Computed values

| compound | symmetry | method | remark | highest optical phonon frequency at Γ [cm⁻¹] |
|---|---|---|---|---|
| La3As2S | Immm | DFT (r2SCAN) | without LO-TO splitting | 216 |
| Sc2Co3Ga | No. 166 | DFT (r2SCAN) | without LO-TO splitting | 342 |
| YIn3GaN5 | No. 160 | hybrid DFT (HSE06) | without LO-TO splitting | 683 |
| InAl3N3Sb | No. 6 | hybrid DFT (HSE06) | without LO-TO splitting | 769 |